First-principles data

Formula & Symmetry & Case & Method & Remark & Surface energy [J/m2] \\
\hline
Pb$_{4}$S$_{3}$Se$_{2}$Sn & Cm & (010) surface plane, 4.2 Å slab & DFT-PBEsol & - & 0.25 \\
Au$_{5}$LaY$_{4}$ & P4/mmm & (110) surface plane, 10.0 Å slab & DFT-PBEsol & - & 1.03 \\
CrRh$_{2}$ & Cmcm & (010) surface plane, 20.5 Å slab & DFT (LDA) & - & 3.43 \\
HgTl2SnI4 & C2/m & (010) surface, 7.0 Å film & DFT-HSE06 & - & 0.14 \\
Br$_{3}$ClGeRb$_{2}$ & Immm & (100) surface plane, 7.8 Å slab & DFT-PBEsol & - & 0.18 \\
Ca$_{2}$Cl$_{5}$Rb & Immm & (100) surface plane, 8.4 Å slab & DFT-HSE06 & - & 0.19 \\
Ag$_{2}$AlY & Fm-3m & (110) surface plane, 4.8 Å slab & DFT (LDA) & doubtful: it includes the strain energy of another functional's geometry & 1.41 \\
AgIrLa$_{2}$ & R-3m & (11-20) surface plane, 12.6 Å slab & r2SCAN+SOC & - & 0.96 \\
CdZrF6 & Fm-3m & (001) surface, 4.2 Å film & DFT-r2SCAN & - & 0.37 \\
CFLaN$_{2}$ & P2$_{1}$/m & (110) surface plane, 9.4 Å slab & DFT-r2SCAN & - & 0.58 \\
LaFe2C2 & Fddd & (010) surface, 8.5 Å film & DFT-r2SCAN & - & 1.39 \\
W4Ni3 & Cm & (010) surface, 4.0 Å film & WC & doubtful: it includes the strain energy of another functional's geometry & 3.15 \\
SrAuP & Cmc21 & (100) surface, 12.0 Å film & SevenNet-l3i5 (machine-learned potential) & - & 0.34 \\
Pb$_{4}$SeSnTe$_{4}$ & R-3m & (11-20) surface plane, 6.7 Å slab & DFT (LDA) & doubtful: it includes the strain energy of another functional's geometry & 0.58 \\
Ca3Bi2Sb & P63/mcm & (10-10) surface, 7.2 Å film & r2SCAN+SOC & doubtful: it includes the strain energy of another functional's geometry & 0.62 \\
L12 CrPt$_{3}$ & - & (311) surface plane, 4.7 Å slab & HISS & doubtful: it includes the strain energy of another functional's geometry & 2.10 \\